Calculated properties

[ensemble Monte Carlo (on r2SCAN's valleys corrected by HSE06)] trigonal GeInO₃ (space group #162): electron v_avg from x = 0 to 50 nm under an applied field of 100 kV/cm = 1.60 10⁷ cm/s, electron drift velocity at 100 kV/cm = 1.70 10⁷ cm/s
[HSE06] rhombohedral CoF₆Sn (space group #148): calculated Eg^dir = 4.12 eV
[r2SCAN] monoclinic CHfZr (space group #12): cell volume per atom = 17 A^3/atom
[r2SCAN] (211)-oriented cubic GaSc₄Zn₃ surface (space group #229): γ_surf = 1.6 J m-2
[PBEsol] Zr2CAs (space group P63/mmc), (10-10) surface: vacuum work function = 4.3 eV
[r2SCAN with the coupling to phonons] cubic Al₂OTi₃ (space group #213): r2SCAN electronic specific heat coefficient γ, including any spin-orbit correction = 8.66 mJ/(mol K²)
[r2SCAN+rVV10, for the best-conducting or the mean polarisation] trigonal InSb₄Te₇ (space group #164) (remark: above a zero of ε1 at 0.22 eV that is too damped to count): lowest plasmon excitation energy (polarization-averaged or polarized along the best-conducting direction) = 16.09 eV
[HSE06] tetragonal O₄TaV (space group #109): calculated Eg^dir = 2.81 eV
[G0W0 from r2SCAN (with r2SCAN's spin-orbit coupling added)] tetragonal Ga₂SiTe (space group #122): calculated lowest direct G₀W₀ quasiparticle gap including SOC = 1.54 eV, calculated ΔEg (direct minus fundamental, SOC-corrected G0W0) = 0.12 eV
[r2SCAN] orthorhombic IrSr₃ (space group #63): transport spin polarisation Pt (negative for minority spin) = 0.00 %, min. plasma freq. over all directions = 2.11 eV, free-carrier plasma frequency along the direction where it is highest = 2.92 eV, electron mean free path–resistivity product λρ_0 = 30.3 10⁻¹⁶ Ω m², resistivity–mean free path product along the most favorable axis = 23.5 10⁻¹⁶ Ω m², highest ρλ among the transport axes = 44.0 10⁻¹⁶ Ω m²
[r2SCAN] hexagonal Au₇Ba₂In₁₂ (space group #174): ΔEf = -0.4 eV atom⁻¹
[r2SCAN+D4] orthorhombic Li₂Se₃Si (space group #36): magnetization M = 0.0 μB per atom